Calculated properties

Within vdW-DF-cx, Ir2YLaP2O2 (P4mm) is found to have a DOS near E_F (about ±0.4 eV) of 0.359 states/eV per atom.